Computed values

At the DFT (r2SCAN) level, an O atom (neighbours Ga at 1.84 Å (which has 4 O), Zn at 1.96 Å (4 O), In at 2.16 Å (5 O), Zn at 2.18 Å (5 O)) in InGaZnO₄ (amorphous, low density, 5.53 g/cm³) (defect-free quenched configuration #6) (remark: not checked against measurements; a learned potential made the glass) shows an O 1s BE shift (initial state only) vs. mean O BE of the defect-free film of 0.27 eV.